Crystal  Space group  System  Method  Remark  Substitution energy [eV]
BaCd2  Imma, no. 74  Sr_Ba, 1 in every 8 substituted  vdW-DF-cx  doubtful: it includes the strain energy of another functional's geometry  0.0
GaBP2  P-4m2, no. 115  Si_P, 1 in every 16 substituted  PBEsol  -  1.1